HSE12 gives N_O (site 1 of 4) in HfVO₄ [C2/m, #12] (1 out of 24) a calculated gap between filled and empty levels of 3.803 eV, a net spin moment of the cell of 5 μB and a largest spin moment on one atom of 0.797 μB.

PBEsol predicts that N_S (site 1 of 2) in Hf₃ZrS₂Se₆ [P3m1, #156] (1 out of 8) has a calculated gap between filled and empty levels of 0.000 eV.

r2SCAN predicts that Ni substituting for Cu in chalcopyrite CuInSe2 [I-42d] (25% Ni) has a calculated gap between filled and empty levels of 0.000 eV.

HSE06 predicts that Ga₁₂Al₂CN₁₃ [C2, #5] has a calculated gap between filled and empty levels of 0.000 eV.

PBEsol gives Mo_Cu (site 1 of 2) in kesterite copper zinc tin selenide (1 out of 8) a calculated gap between filled and empty levels of 0.000 eV.

vdW-DF2 gives neutral Va_Sb (site 3 of 4) in FeNiSb₆ [C2/m, #12] (periodic cell with 32 atoms) a calculated gap between filled and empty levels of 0.000 eV.

PBEsol predicts that neutral Va_B (site 1 of 2) in Cd₃B₂O₆ [P1̄, #2] (periodic cell with 44 atoms) has a calculated gap between filled and empty levels of 0.200 eV.

HSE06 predicts that As_Ge (next to 1 Ge, 1 Si and 2 Sn) in ordered Sn₀.₃₁₂₅Ge₀.₁₂₅Si₀.₅₆₂₅ [P1, #1] (1 out of 4) has a calculated gap between filled and empty levels of 0.000 eV.

HSE06 gives neutral Va_Cd (next to 4 Se) in ordered CdS₀.₄Se₀.₆ [I4̄m2, #119] (periodic cell with 30 atoms) a calculated gap between filled and empty levels of 0.000 eV.

r2SCAN predicts that P_Te (site 3 of 4) in Cd₆SSeTe₄ [P3m1, #156] (1 out of 12) has a calculated gap between filled and empty levels of 0.000 eV.

PBEsol gives Ir substituting for Ru in FeSi-type RuSi [P213] (25% Ir) a calculated gap between filled and empty levels of 0.000 eV.

HSE06 predicts that Cd_Tl (9-fold site) in Tl₃FeCl₅ [Fmmm, #69] (1 out of 12) has a calculated gap between filled and empty levels of 1.042 eV, a net spin moment of the cell of 15 μB and a largest spin moment on one atom of 3.557 μB.

LDA predicts that Lu_Bi (3-fold site) in laitakarite (Bi₄Se₃) [R3̄m, #166] (1 out of 16) has a calculated gap between filled and empty levels of 0.000 eV.

PBEsol predicts that N_O (4-fold site) in lithium superoxide [P2₁/c, #14] (1 out of 32) has a calculated gap between filled and empty levels of 0.110 eV.

rVV10 predicts that Br substituting for Se in NaAg2TlSe2 [P-3m1] (1 in 18) has a calculated gap between filled and empty levels of 0.000 eV.

HSE06 predicts that Bi_Se (site 1 of 3) in Be₂Zn₅S₄Se₃ [R3m, #160] (1 out of 9) has a calculated gap between filled and empty levels of 0.000 eV.

PBEsol predicts that P_As (site 5 of 7) in InGa₆As₇ [Cm, #8] (1 out of 21) has a calculated gap between filled and empty levels of 0.035 eV.

LDA predicts that S_P in Ga₃AlPAs₃ [P3m1, #156] (1 out of 4) has a calculated gap between filled and empty levels of 0.000 eV.

BLYP predicts that Se_As in RbNaPtAs₂ [Cmcm, #63] (1 out of 16) has a calculated gap between filled and empty levels of 0.000 eV.

AM05 gives As_Te in Ag₂CdGeSe₂Te₂ [Fmm2, #42] (1 out of 8) a calculated gap between filled and empty levels of 0.000 eV.

PBEsol predicts that Be_Te in tellurium [P3₁21, #152] (11.1% Be doping) has a calculated gap between filled and empty levels of 0.000 eV.

PBEsol predicts that Cl_O (next to 2 Si) in V₂Si₂O₇ [Fd3̄m, #227] (1 out of 28) has a calculated gap between filled and empty levels of 0.000 eV.

LDA predicts that Ir_Si in naquite (iron monosilicide) (6.25% Ir doping) (remark: doubtful: the moment doesn't fit the electron count, so bands are partly filled on this k-mesh) has a calculated gap between filled and empty levels of 0.000 eV.

HSE06 gives neutral Va_N (site 6 of 6) in ScAl₂N₃ [P3m1, #156] (periodic cell with 48 atoms) a calculated gap between filled and empty levels of 0.000 eV, a net spin moment of the cell of 1 μB and a largest spin moment on one atom of 0.058 μB.

HSE06 predicts that In₅PAsSb₃ [Imm2, #44] has a calculated gap between filled and empty levels of 0.194 eV.

HSE06 predicts that a neutral Si vacancy (site 3 of 4) in SnSi7Ge8 [P-42m] (32-atom cell) (remark: doubtful: the run may have ended in a false, metastable or unconverged electronic or spin state) has a calculated gap between filled and empty levels of 0.000 eV.

r2SCAN50 gives Cd_W in tungstenite (tungsten disulphide) [P6₃/mmc, #194] (1 out of 8) (remark: doubtful: the moment doesn't fit the electron count, so bands are partly filled on this k-mesh) a calculated gap between filled and empty levels of 0.000 eV, a net spin moment of the cell of 3.5 μB and a largest spin moment on one atom of 0.541 μB.

HSE06 gives palladium diselenide [Pa3̄, #205] a calculated gap between filled and empty levels of 0.000 eV.

r2SCAN predicts that W_Si in disilicon dinitride oxide [Cmc2₁, #36] (1 out of 24) has a calculated gap between filled and empty levels of 1.712 eV.

r2SCAN+D3(BJ) predicts that Ti_Hf in ordered Hf₀.₂Zr₀.₈Zn [P4/mmm, #123] (1 out of 4) has a calculated gap between filled and empty levels of 0.000 eV.

HISS gives Sr_La in a sheet of LaTlI (1 out of 8) a calculated gap between filled and empty levels of 0.000 eV.

PBE0 gives Gd_Cd in wurtz-stannite Cu₂CdSiS₄ (1 out of 4) a calculated gap between filled and empty levels of 0.000 eV.